ordered Ga0.8Al0.2Sb in Cm, neutral Sb monovacancy (site 3 of 5), periodic cell with 30 atoms
functional: PBEsol
mean radial displacement of the defect's first coordination shell (positive outward): -0.523 Å
maximum displacement of a host atom from its unrelaxed position: 0.888 Å

Ir3Pt in R-3m, (11-20) surface, 6.8 Å film
functional: r²SCAN+rVV10
remark: doubtful: it includes the strain energy of another functional's geometry
γ_surf: 3.23 J/m²

HfNbC in Cm
functional: vdW-DF2
DOS within ~0.4 eV of EF: 0.715 states/eV per atom

Cs3RbHg2Sn2 in Pm
functional: CAM-B3LYP
computed largest Eg near the Fermi energy: 3.118 eV
computed gap between the highest occupied and lowest unoccupied levels: 3.118 eV

Nb12Ga6B5C in P-31m
functional: r2SCAN
crystal density: 7.377 g/cm^3
mean nearest-neighbor separation: 2.368 Å
length of lattice vector a: 5.522 Å
c-axis lattice parameter: 13.63 Å
average bond length from C to its 6 closest atoms: 2.193 Å
average bond length from B to its 6 closest atoms: 2.233 Å

Ta3Nb2C2N3 in P3m1, neutral C-on-N antisite (next to 6 Nb), periodic cell with 40 atoms
functional: TM
DOS within ~0.4 eV of EF: 0.484 states/eV per atom

Cs2PtCl2Br2 in Pmm2, neutral Pt-on-Br antisite, 28-atom cell
functional: WC
computed gap between the highest occupied and lowest unoccupied levels: 0.039 eV

stannic oxide in Fd-3m, (001) face, 6.7 Å thin film
functional: PBEsol
ionization potential (IP): 6.38 eV
measured: SnO2 (P42/mnm): ionisation energy 7.9 eV (valence band maximum relative to vacuum)

MnFe3 in I4/mmm, (100) face, 3.4 Å thin film
functional: PBEsol
remark: doubtful
DOS within ~0.2 eV of EF: 1.087 states/eV per atom
highest spin magnetic moment among all atomic sites: 3.709 μB

Hg4Sr3ZnO8 in R-3m
functional: r²SCAN+D3(BJ)
V/N: 18.0 Å^3/atom

Sr2Cu2HfSe5 in C2/m, (010) face, 4.0 Å thin film
functional: rev-vdW-DF2
conduction band minimum below the vacuum level: 3.39 eV

PdAl2 in Fm-3m
functional: MGGAC
DOS within ~0.4 eV of EF: 0.370 states/eV per atom

monazite-type calcium selenate in P21/c, neutral interstitial Li atom, periodic cell with 24 atoms
functional: PBEsol
maximum displacement of a host atom from its unrelaxed position: 0.580 Å

MoPd3 in I4/mmm, (100) surface, 7.7 Å film
functional: LDA
work function Φ: 5.32 eV

Re2Al in I4/mmm
functional: SOGGA
DOS within ~0.4 eV of EF: 0.428 states/eV per atom

delafossite YCuO2 in R-3m, P incorporated on the O sublattice, site fraction 1/26
functional: HSE06
energy of substitution: 6.33 eV